Compound; Symmetry; System; Functional; Remark; Result
VPt4 intermetallic; #87; (1 0 0) face, 9.2 Å thin film; PBEsol; -; vacuum work function 5.24 eV
Nb8Al intermetallic; #69; -; r2SCAN; -; density of states N(E) averaged over approximately EF ± 0.4 eV 1.004 states/eV per atom
V6RhGa; Pm-3; neutral Ga vacancy, 32-atom cell, from the pure elements; r2SCAN+SOC; -; defect formation energy 4.01 eV
RhAsS; #29; (0 1 0) face, 17.3 Å thin film; r2SCAN; -; ionization energy 5.04 eV
K2NaAg3C6N6; P-31m; neutral Ag vacancy, 36-atom cell; DD-RSH-CAM; -; "theoretical largest energy gap near the Fermi level 2.985 eV; theoretical HOMO-LUMO energy gap ΔEHL 1.925 eV; total spin moment per cell 1 μ_B; max. atomic spin moment ms 0.247 μ_B"
MgCd4SeTe4; #8; -; r2SCAN; -; electron band mass 0.12 m_e
SrAu2Al intermetallic; #63; -; PBEsol; -; density of states N(E) averaged over approximately EF ± 0.4 eV 0.449 states/eV per atom
lanthanum niobium oxide La6NbO12; #148; (10-11) face, 13.2 Å thin film; r2SCAN; -; vacuum work function 5.41 eV
Ga4AlAs2Sb3; Cm; neutral Al-on-Ga antisite (next to 4 Sb), 30-atom cell, from the pure elements; HSE06; doubtful: it includes the strain energy of another functional's geometry; defect formation energy -0.05 eV
Ta4Nb5Rh intermetallic; #123; (1 0 1) face, 9.6 Å thin film; HSE06; -; vacuum work function 3.61 eV
scandium oxide ScO2; #12; (0 1 0) face, 10.1 Å thin film; PBEsol; -; theoretical band gap 2.86 eV
Mn2Co3Al intermetallic; #65; -; HSE06; -; magnetic moment 1.78 μB/atom
alpha-Zn3V2O8; -; P-for-Zn substitution (site 1 of 2), on 1 of 6 sublattice sites; r2SCAN; -; "cell parameter a 5.886 Å; b 11.74 Å; lattice parameter c 8.041 Å; average distance from the dopant site to its 6 nearest neighbors 1.738 Å; relative variation of the volume per atom -3.547 %"
Ag4Al5 intermetallic; #2; -; r2SCAN; -; density of states N(E) averaged over approximately EF ± 0.2 eV 0.287 states/eV per atom
bismuth vanadium oxide BiVO4; #5; Pb-for-Bi substitution, on 1 of 4 sublattice sites; r2SCAN+rVV10; doubtful: it relaxed to a cell whose proportions differ from the given one's by over 8%; "total spin moment per cell 0.979 μ_B; max. atomic spin moment ms 0.156 μ_B"
rhodium cobalt sulfide RhCo8S8; #139; N-for-S substitution (5-fold site), on 1 of 16 sublattice sites; r2SCAN; -; density of states N(E) averaged over approximately EF ± 0.4 eV 0.485 states/eV per atom
B1 MgSe; -; Mn-for-Mg substitution, on 1 of 27 sublattice sites; HSE06; -; substitutional energy 0.78 eV
iridium nickel selenide IrNi3Se8; #164; 2D form, thickness of 2 layers; PBEsol; -; vacuum work function 5.06 eV
AgZn2MnS4; I-42m; -; rev-vdW-DF2; -; "density of states N(E) averaged over approximately EF ± 0.4 eV 0.284 states/eV per atom; near-EF spin polarization 99.13 %; max. atomic spin moment ms 3.599 μ_B"
W2SO5; #99; -; PET-OMAD-S (machine-learned potential); -; compression modulus 50 GPa
HfIr4Al3 intermetallic; #123; neutral Al antisite on the Hf site, 32-atom supercell, elemental reference states; r2SCAN; -; defect formation energy 0.53 eV
FePd2Cu; P4/mmm; neutral O interstitial, 32-atom cell; SOGGA11; -; "density of states N(E) averaged over approximately EF ± 0.4 eV 0.722 states/eV per atom; near-EF spin polarization -39.25 %; total spin moment per cell 27.56 μ_B; max. atomic spin moment ms 2.886 μ_B"
AgAl7 intermetallic; #166; (11-20) face, 5.7 Å thin film; HSEsol; -; vacuum work function 4.28 eV
RhPd2Cu9; P4/mmm; neutral Rh vacancy, 48-atom cell, from the pure elements; r2SCAN+SOC; doubtful: it includes the strain energy of another functional's geometry; defect formation energy 1.05 eV